Computed values

r2SCAN+rVV10 run on α-cristobalite SiO2(101) with a single-silanol density of 4.9 nm⁻², band of the antisymmetric N-C stretch of CH3 bonded to N (mixed with the rock of CH3 bonded to N; 2 modes per cell) at the reacting site after the step O-SiMe3* + SiH(NMe2)3 → O-SiH(NMe2)2* + SiMe3(NMe2) (earlier: SiMe3(NMe2) binds at O-H and loses NMe2 as HNMe2), A_cell = 1.6 nm² (remark: the product may have lower forms) finished: average length of the bonds undergoing the stretching vibration = 1.457 Å, Cartesian IFC between the bonded atoms in the bond direction = 20.5 eV/Å², relative contribution of the named vibration to the band = 66 %